First-principles data

1. CdSnIrO6 in P312: r2SCAN meta-GGA G 48 GPa, tensile modulus 127 GPa
2. pyrite-type PtP2 in Pa-3, no spin: r2SCAN meta-GGA G 133 GPa, tensile modulus 324 GPa